Simulation summary

With r²SCAN+rVV10, we obtain for C7H18Br2N4OPdS [P-1] a computed band gap Eg of 3.17 eV.
Calculations on Cs3KV2Br9 [C2/m] with HSE06 yield a computed band gap Eg of 0.82 eV.
Calculations on SrNi2In [P63/mmc] with r2SCAN yield a computed band gap Eg of 0.00 eV.
With HSE06, we obtain for Mn3Ti3Sb2O16 [P1] a computed band gap Eg of 2.22 eV.
With HSE06, we obtain for Au4SiP8 [I41/a] a computed band gap Eg of 1.23 eV.
With HSE06, we obtain for Cs2FeF5 [P4/mmm] a computed band gap Eg of 4.90 eV.
With HSE06, we obtain for phenacite-type Li2WO4 a computed band gap Eg of 6.77 eV. Experiment gives it an optical gap of 3.5 eV (indirect-transition Tauc fit, Kubelka-Munk Tauc plot).
Calculations on PdHg4 [Im-3m] with r2SCAN yield a computed band gap Eg of 0.00 eV.
With HSE06, we obtain for CaCm2Te4 [P2/m] a computed band gap Eg of 1.29 eV.
Calculations on RbSrSb [Pnma] with r²SCAN+rVV10 yield a computed band gap Eg of 1.86 eV.
Calculations on BaTm2NiO5 [Pnma] with r²SCAN+U (remark: 4f levels left out) yield a computed band gap Eg of 2.36 eV.
Calculations on C4H10Cl4HfSe2 [P21] with r²SCAN+rVV10 yield a computed band gap Eg of 3.76 eV.
With HSE06, we obtain for Li2ScAsSe4 [P2/m] a computed band gap Eg of 1.65 eV.
With HSE06, we obtain for C16H15NO2S [P-1] a computed band gap Eg of 3.59 eV.
Calculations on Tm2CdGe2 [P4/mbm] with HSE06 (remark: 4f levels left out) yield a computed band gap Eg of 0.00 eV.
Calculations on SrNiRuO6 [C2] with HSE06 yield a computed band gap Eg of 1.40 eV.